Simulation summary

Task: estimate the ωB97M-V/SMD//B3LYP-D4 with no outer waters result for [Pt(C2H7NO)(H2O)2]²⁺(aq) (square planar, singlet, ligand bound by 1 alcohol OH and 1 amine N, protonated at coordinated alcohol O; ligand, in any protonation state: ethanolamine).
Answer: Pt–N(amine) Wiberg bond index 0.53, Wiberg bond order from Pt to the ligand's alcohol OH 0.38, lowest Pt–OH2 Wiberg bond index 0.30 and highest Wiberg bond index (WBI) between Pt and a coordinated water molecule 0.36